Simulation summary

Calculations on the (H$_{\mathrm{i}}$–H$_{\mathrm{i}}$) defect complex in zincblende cadmium telluride (F-43m) (charge 0, atom: Cd with 4 Te at 2.83 to 2.84 Å, 5.4 Å from the defect) with r2SCAN ΔSCF (remark: such values missed their lab check, which had only other elements) yield a Cd 3d core-electron binding energy shift (ΔCEBE) relative to the pristine lattice of -0.01 eV, a Cd 3d initial-state CLS vs. defect-free bulk of -0.01 eV and a final-state term of the Cd 3d CLS (referenced to the defect-free bulk) of 0.00 eV.